Calculated properties

1. diamond(100)-(2×1), with one F on each dimer atom, etch step (*C)2(*CF)CF + HF(g) → (*C)(*CF)CF2 + *CH (HF breaking the C-C back bond), 1.01 nm² cell: HSE06-D3(BJ)//r2SCAN+rVV10 with a CCSD(T) cluster correction (remark: not checked against measurements) E_ads = E(surface + reactant) − E(surface) − E(reactant) -0.05 eV, reaction energy ΔE_r (product relative to isolated reactants) 4.95 eV
2. chlorinated m-HfO2(-111) with 9.2 Cl/nm², ligand transfer Cl* + Hdmae → dmae* + HCl (dmae = 2-dimethylaminoethoxide), which hands dmae to a top Hf atom (originally bonded to 4 O and 3 Cl), 1.31 nm² slab cell: ωB97M-V//r2SCAN+rVV10 (remark: not checked against measurements; includes the strain of a crowded layer) E_ads of the reactant prior to reaction (more negative = stronger binding) -0.82 eV
3. clean anatase TiO2 (001) slab, etch step *TiCl2 + HCl(g) → *TiCl2-Cl + H (on 1 O) (HCl splitting its H-Cl bond; once the site has reacted with 2 HCl), 1.28 nm² slab cell: HSE06-D3(BJ)//r2SCAN+rVV10 (remark: not checked against measurements; the reference surface relaxed to a lower form; the surface is metastable, as it has a lower form) E_ads of the reactant prior to reaction (more negative = stronger binding) -0.29 eV, ΔE from the separated reactants to the product -0.84 eV
4. (110)-oriented silicon with H termination (1 H per surface Si), reaction Si-H* + Si2Cl6 → Si-Si(SiCl3)Cl2* + HCl (ligand exchange on a hydrogen-ended surface; SiCl3 = trichlorosilyl), A_cell = 1.25 nm²: r2SCAN+rVV10 (remark: not checked against measurements) E(pre-reaction complex) − E(surface) − E(gas-phase reactant) -0.40 eV, reaction energy from separated reactants to separated products 0.75 eV, reaction energy at the best site found, after byproduct desorption and relative to the separated reactants 0.68 eV, reaction energy ΔE from non-interacting reactants to adsorbed products, desorption not included 0.55 eV, desorption energy of the gas-phase product 0.20 eV
5. monolayer-H-covered 4H-SiC(000-1), one H per top-layer C atom, etch step (*Si)3CH + O(g) → (*Si)3C• + OH(g) (O• taking H), 0.98 nm² slab cell: rev-vdW-DF2//r2SCAN+rVV10 (remark: not checked against measurements; on the hexagonally stacked one of this polytype's two terraces; the gas has taken charge in one state, which semilocal DFT tends to put too low) E_ads of the reactant prior to reaction (more negative = stronger binding) -0.65 eV
6. fluorinated bixbyite In2O3(111), with 3.4 F per nm², ligand transfer F* + SiBr4 → Br* + SiFBr3, which hands Br to a top In atom (originally bonded to 3 O and 3 F), 1.78 nm² cell: ωB97M-V//r2SCAN+rVV10 (remark: not checked against measurements; the reagent may bind far more strongly at the surface's O) E_ads of the reactant prior to reaction (more negative = stronger binding) -1.00 eV
7. clean cobalt (0001) surface, reaction AlCl3 → AlCl2* + Cl* (dissociative adsorption), in-plane supercell area 0.84 nm²: RPBE//r2SCAN+rVV10 (remark: not checked against measurements) adsorption energy before reaction, E(adsorbed) − E(separated) -0.58 eV, product energy referenced to the separated reactants, at the energetically preferred site found -0.65 eV
8. hydroxylated α-Al2O3(0001), with 15.3 bridging OH per nm², reaction O-Ta(NtBu)(NEt2)2* + H2O → O-Ta(NtBu)(NEt2)(OH)* + HNEt2 (co-reactant's ligand exchange; following O-H* + Ta(NtBu)(NEt2)3 → O-Ta(NtBu)(NEt2)2* + HNEt2; the grafted Ta is bonded to one O and two OH of the surface), 1.37 nm² cell: HSE06-D3(BJ)//r2SCAN+rVV10 (remark: not checked against measurements; includes a rearrangement of the surface) E(pre-reaction complex) − E(surface) − E(gas-phase reactant) -0.74 eV
9. sphalerite-type ZnS(110) carrying one H2S per surface Zn atom, one in three dissociated to SH and H, reaction S-H* + WF6 → S-WF5* + HF (first ligand exchange), in-plane supercell area 1.22 nm²: HSE06-D3(BJ)//r2SCAN+rVV10 (remark: not checked against measurements; the reference surface relaxed to a lower form) adsorption energy before reaction, E(adsorbed) − E(separated) -0.34 eV, reaction energy from separated reactants to separated products -0.16 eV, product-complex energy relative to the separated reactants (products adsorbed, not yet desorbed) -0.47 eV, desorption energy of the gaseous product 0.31 eV
10. ScF3(100) at its fivefold site, ligand transfer F* + GaCl3 → Cl* + GaFCl2, which hands Cl to a top Sc atom (originally bonded to 5 F), 1.62 nm² cell: r2SCAN+rVV10 (remark: not checked against measurements) E_ads of the reactant prior to reaction (more negative = stronger binding) -2.21 eV, reaction energy from the separated reactants to the separated products 0.39 eV
11. α-cristobalite SiO2(101) surface with a single-silanol density of 4.9 nm⁻², reaction O-ZnCl* + H → O-Zn* + HCl (ligand's removal by a hydrogen atom; following O-H* + ZnCl2 → O-ZnCl* + HCl; the grafted Zn is bonded to one O and one OH of the surface), in-plane supercell area 1.63 nm²: r2SCAN+rVV10 (remark: not checked against measurements) adsorption energy before reaction, E(adsorbed) − E(separated) -0.03 eV, reaction energy from separated reactants to separated products 0.33 eV, product-complex energy relative to the separated reactants (products adsorbed, not yet desorbed) -0.24 eV, desorption energy of the gaseous product 0.57 eV
12. clean InAs(001)-β2(2×4), reaction GaCl3(g) → GaCl2* + Cl* (dissociative adsorption) at the two atoms of one dimer (bare As and bare As), the dimer is a top one, 2.96 nm² cell: HSE06-D3(BJ)//r2SCAN+rVV10 (remark: not checked against measurements) adsorption energy before reaction, E(adsorbed) − E(separated) -1.93 eV, ΔE_rxn from the separated reactants to the product 0.13 eV, product energy referenced to the separated reactants, at the energetically preferred site found -0.92 eV
13. β-Si3N4(0001) (NH2: 6.0/nm², NH: 6.0/nm²), reaction Al-N-H* + Si2Cl6 → Al-N-Si(SiCl3)Cl2* + HCl (next cycle's ligand exchange; following N-H* + AlMe3 → N-AlMe2* + CH4 and then N-AlMe2* + NH3 → N-AlMe(NH2)* + CH4 and then N-AlMe(NH2)* + NH3 → N-Al(NH2)2* + CH4; the grafted Al is bonded to one N and two NH2 of the surface; SiCl3 = trichlorosilyl), A_cell = 1.50 nm²: RPBE//r2SCAN+rVV10 (remark: not checked against measurements) E(pre-reaction complex) − E(surface) − E(gas-phase reactant) -0.41 eV, reaction energy from separated reactants to separated products 0.10 eV, reaction energy at the best site found, after byproduct desorption and relative to the separated reactants 0.03 eV, reaction energy ΔE from non-interacting reactants to adsorbed products, desorption not included -0.15 eV, desorption energy of the gas-phase product 0.25 eV
14. TiN(111) terminated by a full NH layer at the next N lattice sites, reaction N-H* + AlCl3 → N-AlCl2* + HCl (first ligand exchange), in-plane supercell area 0.93 nm²: r2SCAN+rVV10 (remark: not checked against measurements) adsorption energy before reaction, E(adsorbed) − E(separated) -2.04 eV, reaction energy from separated reactants to separated products -0.85 eV, product-complex energy relative to the separated reactants (products adsorbed, not yet desorbed) -1.28 eV, desorption energy of the gaseous product 0.43 eV
15. clean mixed-dimer 2×4 reconstruction of InP(001), reaction SbH3(g) → SbH2* + H* (dissociative adsorption; SbH2 goes to the In atom and H to the P atom) at the two atoms of one dimer (bare In and bare P), A_cell = 2.77 nm²: HSE06-D3(BJ)//r2SCAN+rVV10 (remark: not checked against measurements) E(pre-reaction complex) − E(surface) − E(gas-phase reactant) -0.72 eV, ΔE_rxn (separated reactants → product) -1.40 eV
16. adsorbate-free m-WO3(001), etch step CHF3(g) → CHF2 (on 1 O) + F (on 1 W) (CHF3 breaking its C-F bond), 1.08 nm² slab cell: r2SCAN+rVV10 (remark: not checked against measurements) E_ads of the reactant prior to reaction (more negative = stronger binding) -0.55 eV, ΔE from the separated reactants to the product -0.52 eV, energy of the lowest-lying product found for the same dissociation relative to the separated reactants (connectivity may differ from that written) -0.75 eV
17. (10-14) MgCl2, ligand transfer Cl* + Htfac → tfac* + HCl (tfac = trifluoroacetylacetonate), which hands tfac to a top Mg atom (originally bonded to 5 Cl), 1.56 nm² slab cell: r2SCAN+rVV10 (remark: not checked against measurements) E_ads of the reactant prior to reaction (more negative = stronger binding) -1.08 eV, reaction energy from the separated reactants to the separated products -0.10 eV, final-state energy before desorption, relative to the separated reactants 0.13 eV
18. adsorbate-free NiO(100), etch step COF2(g) → COF (on 1 Ni and 1 O) + F (on 2 Ni), with the surface's Ni-O parted (COF2 breaking its C-F bond), 1.38 nm² slab cell: rev-vdW-DF2//r2SCAN+rVV10 (remark: not checked against measurements; no Hubbard U; the adsorbed state is a chemically bound adduct; the path starts from an adduct) E_ads of the reactant prior to reaction (more negative = stronger binding) -0.85 eV
19. 2×1-reconstructed clean Ge(001), reaction AsH3(g) → AsH2* + H* (dissociative adsorption; AsH2 goes to the Ge atom and H to the P atom) at the two atoms of one dimer (bare Ge and bare P), in-plane supercell area 2.56 nm²: HSE06-D3(BJ)//r2SCAN+rVV10 (remark: not checked against measurements; its electronic state is in doubt; the adsorbed state is at another site) adsorption energy before reaction, E(adsorbed) − E(separated) -1.05 eV
20. hydroxyl-covered β-phase Ga2O3(010), terminal OH 5.8 nm⁻², bridging OH 5.8 nm⁻², etch step HBr(g) → Br (on 1 Ga) + H (on 1 OH) (HBr splitting its H-Br bond, starting over Ga and O), A_cell = 1.37 nm²: r2SCAN+rVV10 (remark: not checked against measurements) E_ads = E(surface + reactant) − E(surface) − E(reactant) -0.44 eV
21. clean platinum (111) surface, reaction BH3 → BH2* + H* (dissociative adsorption), in-plane supercell area 1.07 nm²: rev-vdW-DF2//r2SCAN+rVV10 (remark: not checked against measurements; its electronic state is in doubt) adsorption energy before reaction, E(adsorbed) − E(separated) -2.22 eV
22. otherwise H-passivated Ge(001)-2×1 surface, reaction SbCl3(g) → SbCl2* + Cl* (dissociative adsorption) at the two atoms of one dimer (bare Ge and bare Ge), in-plane supercell area 2.56 nm²: HSE06-D3(BJ)//r2SCAN+rVV10 with a ωB97M-V cluster correction (remark: not checked against measurements) adsorption energy before reaction, E(adsorbed) − E(separated) -0.68 eV, ΔE_rxn from the separated reactants to the product -2.41 eV
23. GaN(10-10), with one F on each top Ga and one H on each top N, etch step *GaF + HCl(g) → *GaF-Cl + H (on 1 N) (HCl splitting its H-Cl bond), 0.99 nm² cell: HSE06-D3(BJ)//r2SCAN+rVV10 (remark: not checked against measurements) E_ads = E(surface + reactant) − E(surface) − E(reactant) -0.46 eV, reaction energy ΔE_r (product relative to isolated reactants) 0.42 eV
24. hydroxylated monoclinic ZrO2(-111), with 4.5 bridging OH per nm², reaction O-H* + Zr(OtBu)4 → O-Zr(OtBu)3* + tBuOH (first ligand exchange), A_cell = 1.33 nm²: HSE06-D3(BJ)//r2SCAN+rVV10 (remark: not checked against measurements; includes a rearrangement of the surface) E(pre-reaction complex) − E(surface) − E(gas-phase reactant) -3.04 eV